We ran DFT-r2SCAN on monoclinic Fe1 Ga8 Ir4 Mn1 (space group C2/m) (remark: doubtful: the reference from which the result counts may be unsound) and found that its enthalpy of mixing ΔH_mix from the R-3m end members MnIr2Ga4 and FeIr2Ga4 is 0.877 meV atom⁻¹.